Calculated properties

With r²SCAN+rVV10 with HSE06 band edges, we obtain for Ta₂Ni(211)/KPrO₂(101̄4) (remark: this method failed a lab check: a barrier's change between two metals on one substrate; 4f levels left out) an n-SBH of 1.07 eV and a p-SBH of 3.96 eV.
Calculations on P63/mmc Ti2AlC(0001) on R-3c Ga2O3(01-12) with r²SCAN+rVV10 with HSE06 band edges (remark: this method failed a lab check: a barrier's change between two metals on one substrate) yield an n-SBH of 0.24 eV and a p-SBH of 4.40 eV.
Calculations on P213 PtAl(100) on P42/nmc HfO2(001) with r²SCAN+rVV10 with HSE06 band edges (remark: this method failed a lab check: a barrier's change between two metals on one substrate) yield an n-SBH of 1.60 eV and a p-SBH of 4.70 eV.
Calculations on manganese aluminum (001)/TiPtSn(100) with r²SCAN+rVV10 with HSE06 band edges (remark: this method failed a lab check: a barrier's change between two metals on one substrate) yield an n-SBH of 0.73 eV and a p-SBH of 0.47 eV.
Calculations on Hf on AlP(001) with r²SCAN with HSE06 band edges (remark: this method failed a lab check: a barrier's change between two contacts on one III–V crystal; this method failed a lab check: a barrier's change between two nitrides or other such compounds on Si or Ge) yield an n-SBH of 0.49 eV and a p-SBH of 1.77 eV.
Calculations on TiN(111)/GaN(101̄0) contact with O_N at the interface (3.03·10¹⁴ at./cm²) with r²SCAN (remark: a lone dopant may differ; an idealized interface; this method failed its lab check on Si and Ge) yield an electron barrier height of 0.59 eV and a p-type Schottky barrier height of 1.76 eV.
With r²SCAN with HSE06 band edges, we obtain for the Ni₂In/gallium nitride (0001) contact (remark: this method failed its lab check) an n-SBH of 0.60 eV and a p-SBH of 2.55 eV.
With r²SCAN with HSE06 band edges, we obtain for the NbPt₂/zinc selenide (001) contact (remark: this method failed its lab check) an n-SBH of 1.65 eV and a p-SBH of 0.64 eV.
Calculations on amorphous Al0.8Zr0.2O1.6 on Ge7Sn with r²SCAN with hybrid band edges (remark: a learned potential made the glass; this method failed its lab check) yield a ΔEc (Al₀.₈Zr₀.₂O₁.₆ relative to Ge₇Sn) of 3.314 eV and a ΔEv (hole barrier) of 3.587 eV.
With r²SCAN+rVV10 with HSE06 band edges, we obtain for chromium(110) on top of β-YF3-structured yttrium fluoride (111) an n-SBH of 3.58 eV.
With r²SCAN+rVV10 with HSE06 band edges, we obtain for Fm-3m HfN(100) on P63/mmc MoSe2(0001) (remark: this method failed a lab check: a barrier's change between two metals on one substrate) an n-SBH of 0.39 eV and a p-SBH of 1.01 eV.
With r²SCAN+rVV10 with HSE06 band edges, we obtain for thorium monotelluride (100)/InGa₃N₄(010) [wurtzite (11-20)] (remark: this method failed a lab check: a barrier's change between two metals on one substrate) an n-SBH of 0.50 eV and a p-SBH of 1.68 eV.
With HSE, we obtain for TiN(001)/In₀.₅Ga₀.₅As(001) interface with interstitial H (1.44·10¹⁴ at./cm²) (remark: the Fermi level reaches a band edge; an idealized interface; the same calculation in r2SCAN failed its lab check on Si and Ge) an electron barrier height of 0.09 eV and a p-type Schottky barrier height of 0.54 eV.
Calculations on the lead/aluminum nitride (101̄0) contact with r²SCAN with HSE06 band edges (remark: this method failed its lab check) yield an n-SBH of 2.53 eV and a p-SBH of 3.08 eV.
With r²SCAN with HSE06 band edges, we obtain for the Sc₅Sn₃/α-Ga₂O₃(0001) contact (remark: this method failed its lab check) an n-SBH of 0.15 eV and a p-SBH of 4.47 eV.
With r²SCAN+rVV10 with HSE06 band edges, we obtain for aluminum(111) on top of β-YF3-structured yttrium fluoride (001) an n-SBH of 3.35 eV.
Calculations on nickel nitride (0001)/potassium magnesium fluoride (100) with r²SCAN+rVV10 with HSE06 band edges (remark: this method failed a lab check: a barrier's change between two metals on one substrate) yield an n-SBH of 4.29 eV and a p-SBH of 5.51 eV.
With r²SCAN with HSE06 band edges, we obtain for the lanthanum monoselenide/gallium nitride (0001̄) contact (remark: this method failed its lab check) an n-SBH of 1.17 eV and a p-SBH of 1.98 eV.
With r²SCAN with HSE06 band edges, we obtain for the nickel arsenide/aluminum antimonide (001) contact (remark: this method failed a lab check: a barrier's change between two contacts on one III–V crystal; this method failed a lab check: a barrier's change between two nitrides or other such compounds on Si or Ge) an n-SBH of 1.00 eV and a p-SBH of 0.58 eV.
Calculations on the rhodium/c-BN(110) contact with r²SCAN with HSE06 band edges (remark: this method failed its lab check) yield an n-SBH of 3.24 eV and a p-SBH of 2.54 eV.
With r²SCAN+rVV10 with HSE06 band edges, we obtain for Fm-3m LaSb(100) on R-3m BaSiF6(11-20) (remark: this method failed a lab check: a barrier's change between two metals on one substrate) an n-SBH of 3.26 eV and a p-SBH of 7.06 eV.
With r²SCAN with HSE06 band edges, we obtain for CoSi2 on c-BN(110) (remark: this method failed its lab check) an n-SBH of 2.74 eV and a p-SBH of 3.04 eV.
Calculations on dinickel germanide (101)/IGZO(112̄0) with r²SCAN+rVV10 with HSE06 band edges (remark: this method failed a lab check: a barrier's change between two metals on one substrate) yield an n-SBH of 0.17 eV and a p-SBH of 2.82 eV.
With r²SCAN with HSE06 band edges, we obtain for the scandium monosilicide/gallium arsenide (001) contact (remark: this method failed a lab check: a barrier's change between two contacts on one III–V crystal; this method failed a lab check: a barrier's change between two nitrides or other such compounds on Si or Ge) an n-SBH of 0.34 eV and a p-SBH of 0.88 eV.